## gaseous CoCp(CO)(OH2), name: aqua(carbonyl)(cyclopentadienyl)cobalt
r2SCAN-D4//ωB97X-D3(BJ) results
remark: the singlet is spin-contaminated, so the true gap may differ much; a ground state's spin is unsure
relative electronic energy of the singlet (triplet = 0): 0.20 eV